{"formula": "Pb4ZnS4Se", "sg": "R3m, No. 160", "xc": "PBEsol", "formation energy [eV/atom]": -0.50}